First-principles data

crystal	system	theory	remark	result
unsaturated bond on a Si atom bonded to three C atoms, close to the interface of SiO2 on 4H-SiC(1-100)	0.2 Å into the 4H-SiC from interface 1, total charge 0, reaction: Si• + HF → Si-F + H	HISS + transition-state theory with a kT/h prefactor	one path at one site in one model; the released atom ends up bonded, not free; a higher saddle may be missing; the products have a lower arrangement; not checked against measurements	log10(k_rev/s⁻¹) with zero-point energy correction at 125 °C 2.2; log10(k_rev/s⁻¹) with zero-point energy correction at 400 °C 6.8
*Nb(CH3)3Cl2 decomposition to *Nb(CH3)2Cl2 + *CH3 over the Si-terminated (10-12) facet of NbSi2 already covered by 7.8 Cl adatoms per nm²	in-plane cell area 1.53 nm²	RPBE//rev-vdW-DF2	the layer has a lower arrangement that the search missed; the surface itself rearranges; DFT didn't follow the whole path; it binds differently on the clean surface	transition-state energy relative to that on the clean surface, both referenced to the gas phase 1.09 eV